DFT results

According to r²SCAN+rVV10, Br₂O₃Sb₂Zn (P1̄) has a 2p-projected electron count per O site in the occupied bands of 5.1, a VBM-referenced center of mass of the occupied O 2p partial DOS of -3.59 eV, a 4p-projected electron count per Br site in the occupied bands of 5.5 and a VBM-referenced center of mass of the occupied Br 4p partial DOS of -1.51 eV.
According to r²SCAN, ordered Mg₀.₂₅Zn₀.₇₅Cu (P4/mmm) has a ΔHf of -0.10 eV atom⁻¹.
According to r²SCAN, Cu₆PdPt₂ (R3̄m) has a principal EFG component Vzz at the Pd site of -5.27 ×10²¹ V/m², a Pd-site field-gradient asymmetry parameter of 0.00, an absolute value of eQV_zz/h at the palladium nucleus of 84.1 MHz, a highest zero-field quadrupole resonance frequency of the Pd nuclei of 25.2 MHz, a principal EFG component Vzz at the Cu site of 2.42 ×10²¹ V/m² and a Cu-site field-gradient asymmetry parameter of 0.09.
According to r²SCAN, FeNiPt₆ (P4/mmm) has an electronic DOS at the Fermi energy of 0.92 per eV per atom.
According to r²SCAN, BiNSc₂ (P4/nmm) has a Re εr at 633 nm wavelength of 10 and an ε″(633 nm) of 12.
At the r²SCAN level, Ba2SrCaRh (P4/mmm) shows a spontaneous magnetization of 0.037 T and an electron spin polarisation at εF of -24 %.
According to r²SCAN+U+rVV10, Cl₆FFeNa₄ (F4̄3m) has a principal EFG component Vzz at the Na site of -0.62 ×10²¹ V/m², a Na-site field-gradient asymmetry parameter of 0.00, an absolute value of eQV_zz/h at the sodium nucleus of 1.57 MHz, a highest zero-field quadrupole resonance frequency of the Na nuclei of 0.785 MHz, a principal EFG component Vzz at the Fe site of -0.007 ×10²¹ V/m² and a Fe-site field-gradient asymmetry parameter of 0.00.
At the r²SCAN+U+rVV10 level, Cl₆CsMn₂Tl (C2/c) shows a magnetization M of 0.00 μB/atom.
According to r²SCAN, Sc2MgIn (Fm-3m) has a C11 of 73.9 GPa, a C12 of 60.0 GPa and a C44 of 69.0 GPa.
According to r²SCAN+U, CrO₆Sr₂W (P2₁/c) has a D_calc of 6.94 g/cm3.
According to r²SCAN, La2MgZn4In3 (P-4m2) has an ωp of 4.38 eV, a square root of the mean-square Fermi velocity of 7.03 ×10⁵ m/s, a bulk resistivity × electron mean free path of 18.9 ×10⁻¹⁶ Ω m², a lowest free-carrier plasma energy of 3.46 eV, a highest plasma frequency ωp in any direction of 4.78 eV and a figure of merit ρλ along the optimal transport axis of 15.9 ×10⁻¹⁶ Ω m².
According to r²SCAN, Al₂Ga₂GeO₈ (C2/m) has a modulus of elasticity in shear of 92.1 GPa, a modulus of elasticity of 237 GPa, a Poisson's ratio of 0.29, a D_calc of 4.81 g/cm3, a bulk modulus of 177 GPa and a universal anisotropy index (5G_V/GR + KV/KR − 6) of 0.60.
According to r²SCAN, PtSr₂Zn₆ (P3̄m1) has a calculated band gap in the presence of spin-orbit coupling of 0.00 eV.
At the HSE06 level, Al₂FeSe₄ (I4̄) shows a calculated direct gap Eg^dir of 3.02 eV.
According to r²SCAN+U, NbO₅W (C2/c) has an electron effective mass at 4° from the normal to the bc plane of 0.40 mₑ, an electron effective mass along the b axis of 1.1 mₑ and an electron effective mass at 4° from the c axis of 2.6 mₑ.
At the r²SCAN+rVV10 level, recoil-free γ-ray resonance absorption by antimony-121 in La₄N₂Sb₂Se (C2/m) shows an isomer shift (IS) at the Sb site relative to InSb of 0.29 mm/s, a Sb quadrupole coupling constant of -19.16 mm/s, a principal EFG component Vzz at the Sb site of 43.7 ×10²¹ V/m² and a Sb-site field-gradient asymmetry parameter of 0.02.